Within r²SCAN-D4/SMD//B3LYP-D4 with no outer waters, the substitution of H2O in [Pd(H2O)4]²⁺ by Br⁻ to give [PdBr(H2O)3]⁺ in water (remark: the same calculation in ωB97M-V/SMD missed its lab check; the method's mean absolute error on like measurements is 10.1 log units) is found to have a base-10 logarithm of the binding constant K at 25 °C of 17.4.